DFT results

According to MACE-MPA-0 (machine-learned potential), AlIn2GaO6 (space group R3) has a ΔEf of -2.11 eV per atom.
According to SevenNet-0 (machine-learned potential), La2ScTiO6 (space group P4/mmm) has a mean atomic volume of 12.9 Å^3/atom.
According to hybrid DFT (HSE06), Cu2As2O7 (space group C2/m) (remark: not the ground state) has a total magnetic moment per atom of 0.18 μB/atom.
According to GLLB-SC, ZnPbS2 (space group Pmmn) has a reciprocal of the direction-averaged inverse hole effective mass of 0.335 m_e.